* InO₃₂Sr₂₃Zr₄ (Cmmm): r2SCAN0 enthalpy of formation -3.09 eV atom⁻¹
* AsBi₃Te₆ (R3m): HSE06 enthalpy of formation -0.17 eV atom⁻¹
* cubic perovskite strontium ferrate(IV): r2SCAN+rVV10 enthalpy of formation -2.35 eV atom⁻¹
* O₉Ra₃Sc₄ (R-3m): r2SCAN enthalpy of formation -3.44 eV atom⁻¹
* ordered CdSe₀.₂S₀.₈ (Cmc2₁): r2SCAN enthalpy of formation -0.80 eV atom⁻¹
* Cd₁₅Cu₃₂O₆₄Zn (I-4): r2SCAN+U enthalpy of formation -0.85 eV atom⁻¹
* NpAl3 (Pm-3m): r2SCAN enthalpy of formation -0.35 eV atom⁻¹
* Ir₂Rh (Immm): r2SCAN enthalpy of formation -0.03 eV atom⁻¹
* Mg2GeSiN4 (Pc): r2SCAN enthalpy of formation -1.05 eV atom⁻¹
* Br₆Cu₂Zr (C2/m): r2SCAN+rVV10 enthalpy of formation -1.00 eV atom⁻¹
* Mg₂O₈Ti₃ (P6₃mc): r2SCAN+rVV10 enthalpy of formation -3.28 eV atom⁻¹
* SnTe₂ (tin ditelluride) (P-3m1): optB88-vdW enthalpy of formation -0.13 eV atom⁻¹
* KSbZn (P4/nmm): r2SCAN+rVV10 enthalpy of formation -0.46 eV atom⁻¹
* Tl₃AsO₄ (thallous arsenate) (P6₃): r2SCAN enthalpy of formation -1.18 eV atom⁻¹
* PdRb₆Si₂ (R-3m): r2SCAN enthalpy of formation 0.10 eV atom⁻¹
* Al₂Pt₂Th (P4/nmm): r2SCAN enthalpy of formation -1.20 eV atom⁻¹
* Be₂CaGe₂ (P4/nmm): r2SCAN enthalpy of formation -0.31 eV atom⁻¹
* V5Se2 (I4/mmm): r2SCAN+rVV10 enthalpy of formation -0.45 eV atom⁻¹
* ScFeSi (Pnma): PBEsol enthalpy of formation -0.75 eV atom⁻¹
* wurtzite zinc monoselenide (P6₃mc): r2SCAN enthalpy of formation -0.85 eV atom⁻¹ [measured: ZnSe (F-43m): formation enthalpy -163 kJ/mol (298 K)]
* Al₄CeCo (Pmma): r2SCAN enthalpy of formation -0.49 eV atom⁻¹
* KInSb4 (Pnma): r2SCAN+rVV10 enthalpy of formation -0.29 eV atom⁻¹
* AuCdLa (P-62m): r2SCAN enthalpy of formation -0.74 eV atom⁻¹
* Ru₂SiY (Cmcm): r2SCAN enthalpy of formation -0.68 eV atom⁻¹